Computed values

## Co3Zn4 in R-3m, on the lattice of Ir3Zn4
r2SCAN+rVV10 results
remark: doubtful: a control may not isolate what it is meant to, or may not be quite as described
net magnetic moment μ: 0.69 μB per atom

## Ag2Br6Mo in No. 148, under uniaxial strain of +1% in the [11-20] direction
LDA results
net magnetic moment μ: 0.22 μB per atom

## CdF6Os in No. 148
v2-sregTM results
net magnetic moment μ: 0.25 μB per atom

## O12ReU3 in No. 229, +2.25% biaxial strain parallel to (110)
GGA-PBEsol results
net magnetic moment μ: 0.04 μB per atom

## CaCs2Mn2Te4 in No. 12, +1.6% biaxial strain parallel to (010)
HSE results
net magnetic moment μ: 0.00 μB per atom

## FeMnNi3Pd2Pt in No. 6
r²SCAN results
net magnetic moment μ: 1.25 μB per atom

## MoPd3 in Pm-3m
GGA-PBEsol results
net magnetic moment μ: 0.00 μB per atom

## Cd2Fe3Ge in No. 166
MS0 results
net magnetic moment μ: 1.13 μB per atom

## HgMnTe2 in No. 166, tetrahedral spin order
LDA results
net magnetic moment μ: 0.00 μB per atom

## Ca2CrO4 in No. 139
r2SCAN+SOC results
net magnetic moment μ: 0.29 μB per atom

## MnO4Rb3 in No. 121, at a pressure of 1 GPa
HSE results
net magnetic moment μ: 0.25 μB per atom

## Co5MnPt4 in No. 83
PBEsol+SOC results
net magnetic moment μ: 1.26 μB per atom

## Al3Fe2Mn in No. 65
GGA-PBEsol results
net magnetic moment μ: 0.53 μB per atom

## PbCuPt2O6 in Cmmm
WC results
net magnetic moment μ: 0.00 μB per atom

## Fe6NO in R-3
HSE results
net magnetic moment μ: 2.43 μB per atom

## CrGeO3 in Pmma, spins alternating (100) planes
PBEsol+SOC results
net magnetic moment μ: 0.00 μB per atom

## Pt4Se8Te2V in No. 156
optPBE-vdW results
net magnetic moment μ: 0.09 μB per atom

## CuF6La in No. 166
TASK results
net magnetic moment μ: 0.25 μB per atom

## CaMgCo4 in F-43m, +1.5% uniaxial strain along [001]
r2SCAN+rVV10 results
net magnetic moment μ: 0.99 μB per atom

## HfAuMn in I4mm, on the lattice of HfPdMn
r²SCAN results
net magnetic moment μ: 0.00 μB per atom

## ferrous metasilicate in No. 51
HSE results
net magnetic moment μ: 0.80 μB per atom

## BaCaMnCoO5 in I4/mmm, -1% uniaxial strain along [001]
GGA-PBEsol results
net magnetic moment μ: 0.56 μB per atom

## L12-ordered Fe3Pt, +1% biaxial strain parallel to (111)
LAK results
net magnetic moment μ: 2.35 μB per atom
experimental value: unstrained Fe3Pt (Cu3Au (L1_2) type, ordered, Pm-3m): saturation moment per atom 2.2 μB (extrapolated to 0 K, magnetization)

## GaGeMn6 in No. 123, +2% biaxial strain parallel to (100)
r²SCAN results
net magnetic moment μ: 0.49 μB per atom

## NaNdO2 in R-3m, at 3 GPa
PBEsol+SOC results
net magnetic moment μ: 0.74 μB per atom

## CCdCr2 in No. 160
r²SCAN results
net magnetic moment μ: 0.86 μB per atom

## Ba2MnS6U in No. 225, under uniaxial strain of +1% in the [110] direction
r2SCAN+SOC results
net magnetic moment μ: 0.49 μB per atom

## Cl6GeMn2 in No. 12, collinear uudd ordering
HSE results
net magnetic moment μ: 0.00 μB per atom

## MnNi5Pt4 in No. 83
optB88-vdW results
net magnetic moment μ: 0.68 μB per atom

## HgCr2O4 in I41/amd, -1% biaxial strain in the (100) plane
HSE results
net magnetic moment μ: 0.00 μB per atom

## Ag2PbVO4 in P-6m2
r²SCAN results
net magnetic moment μ: 0.12 μB per atom

## Fe2ReSi3 in No. 65, using the MnFe2Si3 cell parameters
vdW-DF2 results
net magnetic moment μ: 0.52 μB per atom